DFT results

- bare Co(0001), reaction [C5H14NSi]* + HfCl4 → Cl* + [C5H14NSi]HfCl3* at a full inhibitor layer of (dimethylamino)trimethylsilane (bound by SiMe3(NMe2) → SiC5H14N* + ½ H2; 2.0 per nm²), 1.47 nm² cell: r2SCAN+rVV10 (remark: not checked against measurements) reaction energy with the products still adsorbed, referenced to the separated reactants -2.11 eV
- otherwise H-covered Si(001)-2×1, reaction SiH2CH3* + H* → SiH2* + CH4(g) (elimination from an adsorbed fragment; the group's CH3 leaves with the other site's H) at neighbouring atoms of two dimers in one row (Si-SiH2CH3 and Si-H), 2.36 nm² cell: HSE06-D3(BJ)//r2SCAN+rVV10 (remark: not checked against measurements; the path's product lies well above the lowest) ΔE_rxn (separated products) 2.58 eV, energy of reaction to the adsorbed products (desorption not included) 2.40 eV, energy required to desorb the gaseous product 0.18 eV
- clean (110) surface of tungsten, reaction Hf(NMe2)4 → C8H23HfN4* + H* (by C-H scission; Hf(NMe2)4 = tetrakis(dimethylamido)hafnium) at a full inhibitor layer of methanethiol (bound by MeSH → CH3S* + ½ H2; 8.1 per nm²), less one molecule per cell,, 1.48 nm² supercell: rev-vdW-DF2//r2SCAN+rVV10 (remark: not checked against measurements; a product has no bond to the surface, and might desorb; the reference layer relaxed to a lower form) reaction energy with the products still adsorbed, referenced to the separated reactants 0.33 eV
- OH-covered Cu2O(100) (5.6 bridging OH per nm²), a model for native Cu oxide, reaction [C5H7O2]* + HfCl4 → Cl* + [C5H7O2]HfCl3* at a full inhibitor layer of acetylacetone (enol) (bound by Hacac + OH* → C5H7O2* + H2O; 2.8 per nm²), 1.43 nm² supercell: HSE06-D3(BJ)//r2SCAN+rVV10 (remark: not checked against measurements; a product has no bond to the surface, and might desorb; other bonds change too) reaction energy with the products still adsorbed, referenced to the separated reactants -1.15 eV
- the reaction SiCl2I2* → SiCl2I* + I* on Ni/Si-terminated NiSi(111): rev-vdW-DF2 (remark: not checked against measurements) reaction energy with each species adsorbed separately -1.78 eV
- the reaction SiFI* → SiI* + F* on Si/Ti-terminated C54-TiSi2(131) (axes a < b < c): r2SCAN+rVV10//rev-vdW-DF2 (remark: not checked against measurements; the surface itself rearranges) reaction energy with each species adsorbed separately 0.11 eV
- SiOH(a) → OH(a) + Si(a) on the Mo(321) facet: r2SCAN+rVV10//rev-vdW-DF2 (remark: not checked against measurements) reaction energy with each species adsorbed separately -1.04 eV
- bare TiN(100) slab, reaction IMe → C5H7N2* + H* (by C-H scission, on the surface's metal atoms; IMe = 1,3-dimethylimidazol-2-ylidene), 1.16 nm² supercell: RPBE//r2SCAN+rVV10 (remark: not checked against measurements) reaction energy with the products still adsorbed, referenced to the separated reactants 0.16 eV
- splitting of chemisorbed SiCl3F into adsorbed SiCl2F and a chlorine adatom on Si-terminated Mo5Si3(110): r2SCAN+rVV10//rev-vdW-DF2 (remark: not checked against measurements) reaction energy with each species adsorbed separately -1.47 eV
- amorphous SiO2 with 4.1 OH/nm², reaction O-H* + O-HfI3* → (O)2HfI2* + HI (later ligand exchange; following O-H* + HfI4 → O-HfI3* + HI; the grafted Hf is bonded to one O and one OH of the surface), 1.45 nm² surface cell: rev-vdW-DF2//r2SCAN+rVV10 (remark: not checked against measurements; one patch of a glass that a learned potential made) ΔE_rxn (separated products) 0.57 eV, ΔE_rxn (separated products, best site found) 0.44 eV, energy of reaction to the adsorbed products (desorption not included) 0.20 eV, energy required to desorb the gaseous product 0.36 eV
- the reaction Ru(tmm)(CO)2* → Ru(tmm)(CO)* + CO* on Ru(10-15), tmm: trimethylenemethane: rev-vdW-DF2 (remark: this method puts whole depositions too far uphill) reaction energy with each species adsorbed separately -0.38 eV
- CHCHO(a) → C2H2(a) + O(a) on the Rh(211) facet: RPBE//rev-vdW-DF2 (remark: not checked against measurements) reaction energy with each species adsorbed separately -0.24 eV